CrCeGe3 [P63/mmc, #194] was studied in DFT (r2SCAN), where its occupation n_4s per Ge atom equals 1.3, its mean energy of the filled germanium 4s states measured from the Fermi level equals -9.09 eV, its occupation n_4p per Ge atom equals 2.7 and its mean energy of the filled germanium 4p states measured from the Fermi level equals -3.43 eV.
Within DFT (r2SCAN), Ag2B2Se3S [C2, #5] is found to have an occupation n_4d per Ag atom of 9.9, a band center ε_4d − E_VBM of occupied Ag states of -3.41 eV, an occupation n_2p per B atom of 2.3, an occupation n_4p per Se atom of 4.4, a band center ε_4p − E_VBM of occupied Se states of -3.34 eV and an occupation n_3p per S atom of 4.4.